First-principles data

Within r2SCAN, AuTiV2 (space group P42/mmc) is found to have a nearest neighbours (V–V) of 2.46 Å, a nearest neighbours (Ti–Ti) of 2.50 Å and a nearest neighbours (V–Au) of 2.77 Å.

Within r2SCAN, LiTi3N4 (space group Cmmm) is found to have a nearest neighbours (Ti–N) of 2.05 Å and a nearest neighbours (Li–N) of 2.10 Å.

Within r2SCAN, B4CrZr (space group Pbam) is found to have a nearest neighbours (B–B) of 1.71 Å, a nearest neighbours (Cr–B) of 2.21 Å and a nearest neighbours (Zr–B) of 2.52 Å.

Within r2SCAN, AlFe2Mn (space group P4mm) is found to have a nearest neighbours (Fe–Fe) of 2.46 Å, a nearest neighbours (Fe–Al) of 2.56 Å and a nearest neighbours (Fe–Mn) of 2.56 Å.